{"formula": "Cs2PbAc2S5", "sg": "R3m", "xc": "HSE06 hybrid DFT", "theoretical Eg [eV]": 2.18}
{"formula": "KNaHgTe2", "sg": "I-4m2", "xc": "HSE06 hybrid DFT", "theoretical Eg [eV]": 0.90}
{"formula": "NaCoFeO3", "sg": "Cc", "xc": "r2SCAN+U", "theoretical Eg [eV]": 2.34}
{"formula": "SrCa2TeO6", "sg": "P2_1", "xc": "HSE06 hybrid DFT", "theoretical Eg [eV]": 5.40}
{"formula": "SrCaSi2N4", "sg": "C2", "xc": "HSE06 hybrid DFT", "theoretical Eg [eV]": 5.06}
{"formula": "ScFeRu3Si3", "sg": "R-3m", "xc": "r2SCAN meta-GGA", "theoretical Eg [eV]": 0.00}
{"formula": "SO3I2Cl", "sg": "P-1", "xc": "HSE06+D3", "theoretical Eg [eV]": 1.34}
{"formula": "ScNpF8", "sg": "P422", "xc": "r2SCAN meta-GGA", "theoretical Eg [eV]": 0.87}
{"formula": "KPtAs", "sg": "P2_1/c", "case": "spin-unpolarized", "xc": "r2SCAN meta-GGA", "theoretical Eg [eV]": 0.00}
{"formula": "CaZn2P2", "sg": "P-3m1", "xc": "r2SCANh", "theoretical Eg [eV]": 1.60}
{"formula": "NaPd2O3", "sg": "R-3m", "xc": "HSE06+D3", "theoretical Eg [eV]": 1.75}
{"formula": "Li7TaO6", "sg": "R3", "xc": "r2SCAN meta-GGA", "theoretical Eg [eV]": 5.01}
{"formula": "CuGa2Se3Br", "sg": "Cm", "xc": "HSE06 hybrid DFT", "theoretical Eg [eV]": 1.67}
{"formula": "YbClF", "sg": "P4/nmm", "xc": "HSE06 hybrid DFT", "theoretical Eg [eV]": 3.23}
{"formula": "BaAu2O4", "sg": "I4_1/a", "xc": "HSE06 hybrid DFT", "theoretical Eg [eV]": 3.09}
{"formula": "CsLiPb2", "sg": "Fd-3m", "xc": "HSE06 hybrid DFT", "theoretical Eg [eV]": 0.05}
{"formula": "Hg4CdO5", "sg": "C2", "xc": "HSE06+D3", "theoretical Eg [eV]": 2.32}
{"formula": "Na2CuAlAs2", "sg": "Pccm", "xc": "DD-r2SCANH with spin-orbit coupling", "theoretical Eg [eV]": 1.57}
{"formula": "RbIF6", "sg": "Fm-3m", "xc": "DFT (PBE)", "theoretical Eg [eV]": 4.21}
{"formula": "LiAlSi2O6", "sg": "C2/c", "xc": "DD-r2SCANH", "theoretical Eg [eV]": 9.84}
{"formula": "K2NaAlH5", "sg": "Cm", "xc": "r2SCAN meta-GGA", "theoretical Eg [eV]": 0.50}
{"formula": "KAuS", "sg": "Cmcm", "xc": "HSE06 hybrid DFT", "theoretical Eg [eV]": 2.99}
{"formula": "MnGaSi", "sg": "P4/nmm", "xc": "r2SCAN meta-GGA", "theoretical Eg [eV]": 0.74}
{"formula": "PbF4", "sg": "I4_1/a", "xc": "HSE06 hybrid DFT", "theoretical Eg [eV]": 3.60}